Calculated properties

clean monoclinic ZrO2(-111) surface, ligand transfer O* + SiF4 → O-SiF3* + F*, which hands F to a top Zr atom (originally bonded to 6 O), 1.33 nm² cell by rev-vdW-DF2//r2SCAN+rVV10 (remark: not checked against measurements; a higher saddle may lie on the way; the saddle covers only a later part of the step; the saddle covers only part of the step) -> reverse reaction barrier 0.26 eV
near-interface Si dangling bond with one Si–Si and two Si–O back bonds in a stack of SiO2 on Si0.75Ge0.25(110) coherently strained to Si, 1.4 Å into the amorphous SiO2 from interface 1, total charge 0, reaction: Si• + NH3 → Si-NH2 + H by DFT (r2SCAN) (remark: one path at one site in one model; the bonds that change differ from those named; the released atom ends up bonded, not free; only one step of a longer route, starting from an intermediate; not checked against measurements) -> E_a,rev 0.59 eV
bare β-Si3N4(0001) surface, reaction HfCl4 → HfCl3* + Cl* (dissociative adsorption), 1.50 nm² cell by HSE06-D3(BJ)//r2SCAN+rVV10 (remark: r2SCAN+rVV10 missed its lab check on barriers; a higher saddle may lie on the way; other bonds change too; the saddle covers only a later part of the step; the saddle covers only part of the step) -> E_a,rev 2.21 eV
hydroxylated w-ZnO(10-10) (3.0 terminal OH, 3.0 bridging OH and 3.0 H2O per nm²), reaction O-H* + ZrCp(NMe2)3 → O-Zr(C5H5)(NMe2)2* + HNMe2 (first ligand exchange), 1.34 nm² cell by HSE06-D3(BJ)//r2SCAN+rVV10 (remark: r2SCAN+rVV10 missed its lab check on barriers; a higher saddle may lie on the way; the saddle covers only a later part of the step; the saddle covers only part of the step; the saddle may be that of another motion) -> backward barrier from the adsorbed products 0.79 eV
normal Al-O bond in the near-interface region of SiO2 on the polar faces of Al0.25Ga0.75N, 0.1 Å into the amorphous SiO2 from interface 1, the metal face, (0001), of Al0.25Ga0.75N against SiO2, total charge 0, reaction: Al-O + H2 → Al-H + H-O by hybrid DFT (HSE06) (remark: one path at one site in one model; not checked against measurements) -> E_a,rev 0.12 eV
(100) LiF, ligand transfer F* + SiCl4 → Cl* + SiFCl3, which hands Cl to a top Li atom (originally bonded to 5 F), 1.18 nm² cell by HSE06-D3(BJ)//r2SCAN+rVV10 (remark: r2SCAN+rVV10 missed its lab check on barriers; a higher saddle may lie on the way; a lower path may exist; the saddle covers only a later part of the step; the saddle covers only part of the step) -> backward barrier from the adsorbed product state 1.18 eV
dimer-reconstructed Si(100)-(2×1) surface with each dimer atom capped by one Cl, etch step Cl(g) → Cl (on its neighbour Si), with none of the surface's bonds parted (the first reaction of Cl• near the C-Si back bond of (*Si)2(*SiCl)CCl; C in place of the reacting Si atom), 1.18 nm² cell by RPBE//r2SCAN+rVV10 (remark: r2SCAN+rVV10 missed its lab check on barriers; a structure isn't fully relaxed; another bond may react more easily; its electronic state is in doubt; semilocal DFT tends to lower or remove radicals' barriers; the etchant has already bound at the start; the saddle covers only part of the step; the saddle may be that of another motion) -> reverse reaction barrier 0.12 eV